At the r²SCAN level, Y2Pd3 (Cmce) shows a field gradient Vzz (Y) of -3.23 ×10²¹ V/m² and a field gradient's asymmetry (Y) of 0.37.
According to r²SCAN, Sc2Pd2Al (Immm) has an interband ε2 (3 eV) of 10 and an interband ε2 (5 eV) of 9.8.
At the r²SCAN level, In2Sn4Bi (Cmmm) shows a formation energy of 0.18 eV/atom.
According to r²SCAN, ScTa2Ga4 (I4/mmm) has a bulk modulus of 138 GPa.
At the r²SCAN+U+rVV10 level, V3SIBr6 (Cm) shows a hole mass within layers of 4.0 m_e, a hole density of states mass of 4.7 m_e, an effective density of valence states at 300 K of 2.5e+20 per cm³, a distance to the next valence band of its spin of 0.02 eV and a distance to the valence top of the other spin of 0.45 eV.
At the r²SCAN+rVV10 level, SnBi3 (R-3m) shows a states at the Fermi level per eV per atom of its element (Sn 5s) of 0.12, a states at the Fermi level per eV per atom of its element (Sn 5p) of 0.45, a states at the Fermi level per eV per atom of its element (Bi 6s) of 0.030 and a states at the Fermi level per eV per atom of its element (Bi 6p) of 0.26.
According to r²SCAN+rVV10, RbKTiCl6 (P312) has an electron density of states mass of 14 m_e, an effective density of conduction states at 300 K of 1.3e+21 per cm³, a distance to the next conduction band of 0.00 eV, a hole mass of 19 m_e, a hole density of states mass of 25 m_e and an effective density of valence states at 300 K of 3.1e+21 per cm³.
At the r²SCAN level, ZnGa12Al6 (R-3) shows a resistivity times mean free path along worst axis of 12.3 ×10⁻¹⁶ Ω m².
At the r²SCAN level, CaGaTeO5 (C2/c) shows a mean Bader basin volume (Ca) of 12.7 Å³, a mean Bader basin volume (Ga) of 9.1 Å³, a mean Bader basin volume (Te) of 10.9 Å³ and a mean Bader basin volume (O) of 14.9 Å³.
At the r²SCAN+rVV10 level, K5OBr2Cl (Immm) shows an electrons per atom (filled shells, Cl 3p) of 5.8 and a band centre from the valence band top (filled shells, Cl 3p) of -4.11 eV.
According to r²SCAN+U, BaCaCrF7 (P2/c) has a site moments (Cr) of 2.36 μB.
At the r²SCAN+rVV10 level, Ba2Pd3SnSb4 (P-4m2) shows a states at the Fermi level of 0.33 per eV per atom.
According to r²SCAN, Y3Sc (Cmcm) has a plasma frequency of 2.57 eV, a rms Fermi velocity of 3.02 ×10⁵ m/s, a resistivity times mean free path of 24.0 ×10⁻¹⁶ Ω m², a lowest plasma frequency of 2.07 eV, a highest plasma frequency of 3.33 eV and a resistivity times mean free path along best axis of 15.0 ×10⁻¹⁶ Ω m².
According to r²SCAN+rVV10, C13H8Br3CuN2O (Pc) has a distance to the next valence band of 0.00 eV.
At the r²SCAN level, LaCu3 (Pnma) shows an electrons per atom (filled shells, La 5d) of 2.5, a band centre from the Fermi level (filled shells, La 5d) of -2.54 eV, an electrons per atom (filled shells, La 4f) of 0.2, a band centre from the Fermi level (filled shells, La 4f) of -2.07 eV, an electrons per atom (filled shells, Cu 3d) of 9.7 and a band centre from the Fermi level (filled shells, Cu 3d) of -3.19 eV.
At the r²SCAN level, Dy3Rh3Ga8 (Immm) shows a colour CIELAB (L*) of 77, a colour CIELAB (a*) of 2, a colour CIELAB (b*) of 1 and a colour CIELAB (C*) of 2.